When a P_i center in VSi2 [P6222] (most favorable position, P surrounded by 4 Si and 4 V atoms, supplied by PH3 decomposition with H2 evolution) is calculated with r2SCAN+rVV10 on rescaled r2SCAN geometries (remark: not checked against measurements), the solution energy without ZPE correction is 3.90 eV and the solution energy including r2SCAN zero-point energy is 3.74 eV. When Co_i in Si-rich a-SiN:H with 13 at.% H (net charge +3, Fermi energy at midgap, cell average over ground-state sites) is calculated with PBEsol on r2SCAN geometries (remark: not checked against measurements; the glass is a bond-switching model; charge or spin leaves the guest in some cells; an electronic state is unsure; this method may prefer other sites), the incorporation energy with respect to bulk Co is 4.80 eV and the solution energy referenced to the isolated Co atom is -1.02 eV. When an Y_Ti center in TiN [Fm-3m] (chemical-potential range limited by precipitation of the pure elements or by vacancies forming spontaneously, without other compounds as competing phases) is calculated with optB86b-vdW on r2SCAN geometries (remark: not checked against measurements), the solution energy of Y under Ti-rich conditions, relative to bulk Y is 0.57 eV and the solution energy of Y under N-rich conditions, relative to bulk Y is -1.94 eV. When a Sb_Ta center in Ta4N5 [I4/m] is calculated with optB86b-vdW on r2SCAN geometries (remark: not checked against measurements), the dissolution energy of Sb with elemental bulk Sb and Ta as reference states is 6.70 eV. When Ca on Al's site in Mo3Al [Pm-3n] (rich limits set by the pure elements or spontaneous vacancies, ignoring other compounds) is calculated with RPBE on r2SCAN geometries (remark: not checked against measurements), the solution energy of Ca under Mo-rich conditions, relative to bulk Ca is 3.81 eV and the solution energy of Ca under Al-rich conditions, relative to bulk Ca is 4.73 eV. When a Rh_i center in TiB2 [P6/mmm] is calculated with r2SCAN meta-GGA (remark: not checked against measurements; may not be converged with the cell's size; it pushes an atom of B off its site), the heat of solution of Rh from bulk rhodium is 9.64 eV. When In on Co's site in CoSi2 [Fm-3m] is calculated with PBEsol on r2SCAN geometries (remark: not checked against measurements), the dissolution energy of In with elemental bulk In and Co as reference states is 4.17 eV. We ran RPBE on r2SCAN geometries on an Os_Hf center in Hf [P63/mmc] (remark: not checked against measurements) and found that its heat of solution of Os from bulk osmium is 0.29 eV. When interstitial Mn in Ta4N3 [I4/mmm] (vacancy-ordered rock-salt structure) is calculated with RPBE on r2SCAN geometries (remark: not checked against measurements), the heat of solution of Mn from bulk manganese is 4.60 eV. We ran optB86b-vdW on r2SCAN geometries on a Be_Zr center in ZrSi2 [Cmcm] (remark: not checked against measurements) and found that its dissolution energy of Be with elemental bulk Be and Zr as reference states is 4.16 eV. We ran RPBE on rescaled r2SCAN geometries on Cl trapped at a vacancy of P in MoP [P-6m2] (Cl next to 6 Mo and 2 P, including the vacancy's formation, Cl taken from Cl2 gas, removed P referred to the pure element) (remark: not checked against measurements) and found that its solution energy without ZPE correction is 3.45 eV and its solution energy including r2SCAN zero-point energy is 3.48 eV. We ran r2SCAN+rVV10 on one NH3 molecule in silicon-rich hydrogenated amorphous silicon nitride (SiN:H) with 13% H (modelled as Si52N56H16) (at one cell's lowest site, centred 1.14 Å from the nearest atom of the undisturbed glass, closest contact H to N 1.72 Å) (remark: not checked against measurements; the glass is a bond-switching model; bonds of the glass change; for the intact gas, which may also react with the glass) and found that its ΔE_sol (free gas → dissolved state, negative if exothermic) is 1.79 eV and its change in zero-point energy on dissolution is 0.13 eV.